Crystal	Symmetry	Theory	Result
Hf10AuSn7	P-31m	DFT (r2SCAN)	interband ε2 (0.5 eV) 70; interband ε2 (0.75 eV) 37; interband ε2 (1 eV) 29; interband ε2 (1.25 eV) 24; interband ε2 (1.5 eV) 21; interband ε2 (2 eV) 17
Bi3Se4	Cmmm	r2SCAN+rVV10	interband ε2 (3 eV) 18; interband ε2 (5 eV) 3.7
Ca3Ni2Zn2P4	P-3m1	DFT (r2SCAN)	interband ε2 (3 eV) 8.2; interband ε2 (5 eV) 9.2
La2Rh2Sn	P4/mbm	DFT (r2SCAN)	interband ε2 (0.5 eV) 80; interband ε2 (0.75 eV) 44; interband ε2 (1 eV) 35; interband ε2 (1.25 eV) 32; interband ε2 (1.5 eV) 29; interband ε2 (2 eV) 16
NiPdCu4	P4/mmm	DFT (r2SCAN)	interband ε2 (3 eV) 9.3; interband ε2 (5 eV) 6.0
NaTl-type LiZn	Fd-3m	DFT (r2SCAN)	interband ε2 (0.5 eV) 40; interband ε2 (0.75 eV) 36; interband ε2 (1 eV) 20; interband ε2 (1.25 eV) 8.2; interband ε2 (1.5 eV) 4.6; interband ε2 (2 eV) 2.0
NdNiO2	P4/mmm	r2SCAN+U	interband ε2 (0.5 eV) 8.3; interband ε2 (0.75 eV) 5.8; interband ε2 (1 eV) 4.4; interband ε2 (1.25 eV) 3.3; interband ε2 (1.5 eV) 2.4; interband ε2 (2 eV) 1.8
ZrNiSi2	Immm	DFT (r2SCAN)	interband ε2 (3 eV) 17; interband ε2 (5 eV) 13
Mg8In3Sn2	Cmmm	DFT (r2SCAN)	interband ε2 (0.5 eV) 41; interband ε2 (0.75 eV) 22; interband ε2 (1 eV) 31; interband ε2 (1.25 eV) 31; interband ε2 (1.5 eV) 33; interband ε2 (2 eV) 38
HfRh	Immm	DFT (r2SCAN)	interband ε2 (0.5 eV) 46; interband ε2 (0.75 eV) 41; interband ε2 (1 eV) 30; interband ε2 (1.25 eV) 24; interband ε2 (1.5 eV) 22; interband ε2 (2 eV) 22
Ta4Mo3Mn	P4/mmm	DFT (r2SCAN)	interband ε2 (3 eV) 19; interband ε2 (5 eV) 18
TiNb2AuN	P4/mmm	DFT (r2SCAN)	interband ε2 (3 eV) 14; interband ε2 (5 eV) 7.0
Ti3W2MoB4	Amm2	DFT (r2SCAN)	interband ε2 (0.5 eV) 52; interband ε2 (0.75 eV) 28; interband ε2 (1 eV) 28; interband ε2 (1.25 eV) 31; interband ε2 (1.5 eV) 26; interband ε2 (2 eV) 26
Ca2Pd3P	R-3m	DFT (r2SCAN)	interband ε2 (3 eV) 7.5; interband ε2 (5 eV) 5.3
Sc2ZnC	P63/mmc	DFT (r2SCAN)	interband ε2 (0.5 eV) 41; interband ε2 (0.75 eV) 47; interband ε2 (1 eV) 36; interband ε2 (1.25 eV) 18; interband ε2 (1.5 eV) 9.9; interband ε2 (2 eV) 11
Mn2Fe	Cmcm	DFT (r2SCAN)	interband ε2 (3 eV) 16; interband ε2 (5 eV) 7.7
Y3Pd3Cu	Imm2	DFT (r2SCAN)	interband ε2 (3 eV) 12; interband ε2 (5 eV) 5.9
Y2Pt4Ga5	Fmmm	DFT (r2SCAN)	interband ε2 (3 eV) 13; interband ε2 (5 eV) 7.8
CsCl-type MgRh	Pm-3m	DFT (r2SCAN)	interband ε2 (3 eV) 8.5; interband ε2 (5 eV) 6.0
Y2CoIn	P4/mmm	DFT (r2SCAN)	interband ε2 (0.5 eV) 19; interband ε2 (0.75 eV) 18; interband ε2 (1 eV) 21; interband ε2 (1.25 eV) 18; interband ε2 (1.5 eV) 15; interband ε2 (2 eV) 15
Zn2Ga3Al2	Immm	DFT (r2SCAN)	interband ε2 (3 eV) 11; interband ε2 (5 eV) 2.1
Zr2Rh3Cu4	C2/m	DFT (r2SCAN)	interband ε2 (0.5 eV) 59; interband ε2 (0.75 eV) 39; interband ε2 (1 eV) 38; interband ε2 (1.25 eV) 35; interband ε2 (1.5 eV) 24; interband ε2 (2 eV) 22
Co2GeSi	P21	DFT (r2SCAN)	interband ε2 (0.5 eV) 38; interband ε2 (0.75 eV) 49; interband ε2 (1 eV) 19; interband ε2 (1.25 eV) 12; interband ε2 (1.5 eV) 18; interband ε2 (2 eV) 22
TaNiRhIr	Pmmm	DFT (r2SCAN)	interband ε2 (3 eV) 28; interband ε2 (5 eV) 10